Within optB88-vdW//rev-vdW-DF2, Ni(EtCp)2 adsorbed on Al/Ni-terminated NiAl(110) precovered with 1.8 CH3CH(CH2)CH3 per nm² (periodic surface cell of 1.64 square nanometres) (remark: the same calculation in rev-vdW-DF2 missed its lab check on clean surfaces) is found to have an adsorption energy (negative if bound) of -1.46 eV.

Within RPBE-D3//r2SCAN+rVV10, InMe3 adsorbed on Ge(111), with one H on each top Ge atom (molecularly adsorbed at 0.80 per nm²) (remark: not checked against measurements; at best metastable, as a reacted form is lower in r2SCAN+rVV10) is found to have an adsorption energy (negative if bound) of -0.41 eV.

MeOH adsorbed on α-cristobalite SiO2(101) with 4.9 OCH3 per nm² (coverage 0.61 per nm², intact) was studied in HSE06-D3//r2SCAN+rVV10 (remark: not checked against measurements; distant slab atoms move, so it may depend on the cell's size), where its adsorption energy (negative if bound) equals -0.41 eV.

Within rev-vdW-DF2, AlH2(CH3) at Al-terminated ZrAl3(110) (D0₂₃ phase) (remark: this method missed its lab check) is found to have an adsorption energy (negative if bound) of -2.21 eV and a formation energy (against Al(s), CH4(g) and H2(g)) of -0.63 eV.

Within r2SCAN+rVV10, ZrCl4 adsorbed on the clean Re(0001) surface (molecularly adsorbed at 0.95 per nm²) (remark: this method missed its lab check) is found to have an adsorption energy (negative if bound) of -2.87 eV.

SiH2Cl2 adsorbed on Si-terminated NiSi2(111) precovered with 8.7 Cl per nm² (1.15 nm² cell) was studied in rev-vdW-DF2 (remark: this method missed its lab check on clean surfaces; the surface itself rearranges), where its adsorption energy (negative if bound) equals -0.25 eV and its change in adsorption energy from the clean surface (positive if weaker) equals 0.11 eV.

Within r2SCAN+rVV10//rev-vdW-DF2, O3 on CO/Ru(0001) at a precoverage of 9.8 CO/nm² (periodic surface cell of 1.02 square nanometres) (remark: the same calculation in rev-vdW-DF2 missed its lab check on clean surfaces; an adsorbed state may be short-lived; it may split as it lands) is found to have an adsorption energy (negative if bound) of -3.36 eV.

SiCl4 adsorbed on Si-terminated C54-TiSi2(111) precovered with 8.8 Br per nm² (1.36 nm² cell) was studied in rev-vdW-DF2 (remark: this method missed its lab check on clean surfaces; the surface itself rearranges; the layer has a lower arrangement that the search missed; may include a further rebuilding of the surface; the layer is metastable), where its adsorption energy (negative if bound) equals -0.40 eV and its change in adsorption energy from the clean surface (positive if weaker) equals -0.02 eV.

AlH2(CH3) adsorbed on Al/Cu-terminated η2-CuAl(001) (axes b < c < a) was studied in rev-vdW-DF2 (remark: this method missed its lab check), where its adsorption energy (negative if bound) equals -2.22 eV and its formation energy (against Al(s), CH4(g) and H2(g)) equals -0.64 eV.

Within r2SCAN+rVV10//rev-vdW-DF2, H2O adsorbed on Mo(321) precovered with 1.2 PhEt per nm² (1.67 nm² cell, PhEt: ethylbenzene) (remark: the same calculation in rev-vdW-DF2 missed its lab check on clean surfaces) is found to have an adsorption energy (negative if bound) of -0.93 eV.

Within RPBE-D3//r2SCAN+rVV10, CO adsorbed on amorphous Ta2O5 with 4.7 OH per nm² (coverage 0.79 per nm², intact) (remark: not checked against measurements; one small patch, and a learned potential made the glass; the surface is metastable, as it has a lower form) is found to have an adsorption energy (negative if bound) of -0.25 eV.

the Si2Cl6 adsorbate on the CoSi(100) slab with mixed Co–Si termination and a pre-existing adlayer of 3.4 PF3 units per nm² (periodic surface cell of 1.17 square nanometres) was studied in r2SCAN+rVV10//rev-vdW-DF2 (remark: the same calculation in rev-vdW-DF2 missed its lab check on clean surfaces; the slab's lower magnetic state isn't used), where its adsorption energy (negative if bound) equals -1.22 eV.

CH3 adsorbed on Ru/Si-terminated CsCl-type RuSi(110) precovered with 16.5 Ru per nm² (periodic surface cell of 0.97 square nanometres) was studied in RPBE//rev-vdW-DF2 (remark: the same calculation in rev-vdW-DF2 missed its lab check on clean surfaces; the program warned about an electronic state), where its adsorption energy (negative if bound) equals -2.17 eV and its change in adsorption energy from the clean surface (positive if weaker) equals -0.83 eV.

Within rev-vdW-DF2, SiH3Cl adsorbed on Ni/Si-terminated NiSi(111) precovered with 7.8 Ni per nm² (1.16 nm² cell) (remark: this method missed its lab check on clean surfaces; an adsorbed state may be short-lived; it may split as it lands) is found to have an adsorption energy (negative if bound) of -1.50 eV.

Within r2SCAN+rVV10, H2 adsorbed on fluorinated rutile SnO2(110) with 4.7 terminal and 4.7 bridging F per nm² (molecularly adsorbed at 0.78 per nm²) (remark: not checked against measurements; depends on the slab's thickness) is found to have an adsorption energy (negative if bound) of -0.08 eV.

Si2H6* on F-precovered Rh(111), 9.9 F nm⁻² (periodic surface cell of 1.01 square nanometres) was studied in r2SCAN+rVV10//rev-vdW-DF2 (remark: the same calculation in rev-vdW-DF2 missed its lab check on clean surfaces; it may split as it lands; the slab's lower magnetic state isn't used), where its adsorption energy (negative if bound) equals -2.58 eV.